[DFT (r2SCAN)] HfZr2TiN4 [Pmm2, #25], (001)-plane biaxial strain: +2%, cell clamped out of plane: average nearest-neighbour interatomic distance = 2.240 Å, smallest first-neighbour distance of nitrogen = 2.213 Å, maximum first-shell bond length around nitrogen = 2.318 Å
[DFT (PBE)] alpha-tungsten disilicide, -2.25% [100] uniaxial strain, lateral dimensions fixed: average nearest-neighbour interatomic distance = 2.608 Å, smallest first-neighbour distance of silicon = 2.608 Å, maximum first-shell bond length around silicon = 2.629 Å
[DFT (PBE)] CoNiB2 [Pmn2_1, #31], -1.5% [100] uniaxial strain, lateral dimensions fixed: average nearest-neighbour interatomic distance = 1.947 Å, smallest first-neighbour distance of cobalt = 2.085 Å, maximum first-shell bond length around cobalt = 2.128 Å
[DFT (PBEsol)] Mo3Co2Ni [Cmmm, #65], cell parameters taken from Fe3Co2Ni: average nearest-neighbour interatomic distance = 2.367 Å, average Mo-site bond length (14 nearest neighbors) = 2.595 Å
[DFT (PBE)] Mo3InTe3 [P63/m], +2% uniaxial strain along [11-20], other dimensions held: average nearest-neighbour interatomic distance = 2.869 Å, smallest first-neighbour distance of molybdenum = 2.654 Å, maximum first-shell bond length around molybdenum = 2.891 Å
[DFT (r2SCAN)] Sr2AlNbO6 (strontium aluminum niobate) [P4/mmm, #123], (100)-plane biaxial strain: -3%, cell clamped out of plane: average nearest-neighbour interatomic distance = 2.029 Å, smallest first-neighbour distance of oxygen = 1.861 Å, maximum first-shell bond length around oxygen = 1.965 Å
[DFT (PBE)] La4S5O [Cm, #8], (001)-plane biaxial strain: -3.6%, cell clamped out of plane: average nearest-neighbour interatomic distance = 2.645 Å, smallest first-neighbour distance of sulfur = 2.754 Å, maximum first-shell bond length around sulfur = 3.375 Å
[DFT (PBE)] InVO4 (indium vanadate) [Cmmm, #65], cell parameters taken from GaVO4: average nearest-neighbour interatomic distance = 1.848 Å, average In-site bond length (6 nearest neighbors) = 2.058 Å
[r2SCAN+rVV10] AlB5N4As2 [P3m1, #156], cell parameters taken from AlB5N4P2: average nearest-neighbour interatomic distance = 1.761 Å, average As-site bond length (3 nearest neighbors) = 2.015 Å
[DFT (PBE)] BiSbS3, two-dimensional structure, under an in-plane biaxial strain of +1.6%: average nearest-neighbour interatomic distance = 2.769 Å, thickness between the outermost atoms = 6.467 Å, smallest first-neighbour distance of bismuth = 2.749 Å, maximum first-shell bond length around bismuth = 3.003 Å
[DFT (PBE)] Ti2Si3C5 [R3m, #160], (0001)-plane biaxial strain: +3%, cell clamped out of plane: average nearest-neighbour interatomic distance = 1.962 Å, smallest first-neighbour distance of carbon = 1.914 Å, maximum first-shell bond length around carbon = 2.107 Å
[DFT (PBE)] LaNiGa2 [Cmmm, #65], +3.6% [010] uniaxial strain, lateral dimensions fixed: average nearest-neighbour interatomic distance = 2.694 Å, smallest first-neighbour distance of gallium = 2.504 Å, maximum first-shell bond length around gallium = 2.617 Å